Simulation summary

B2 Zr1 (space group P6/mmm, hexagonal), Y diffusing by the vacancy mechanism, replacing zirconium, with a zirconium-site vacancy as its partner / RPBE on r2SCAN geometries (remark: not checked against measurements; activation energies built on it missed their lab check) / migration barrier (within the (001) plane): 5.80 eV / upper bound on the migration barrier (in all three dimensions): 8.36 eV / top of the highest hop in which the guest moves (above the lowest guest-vacancy pair): 4.65 eV
hexagonal La$_2$O$_3$, C dopant on a La site, q = +1 e, at a 4-fold, a 4-fold and a 4-fold O site, C1 symmetry / HSE06 at r2SCAN's lattice (remark: the structure may be metastable in r2SCAN) / mean distance from C to 3 O neighbours (for the defect's C): 1.294 Å